Calculated properties

RPBE//rev-vdW-DF2 predicts that Ni(cyclo[CCHCHCHCH])(CH2CHCH2) adsorbed on Al/Ni-terminated NiAl(110) (remark: the same calculation in rev-vdW-DF2 missed its lab check) has a formation energy (against Ni(s), CH4(g) and H2(g)) of 11.13 eV.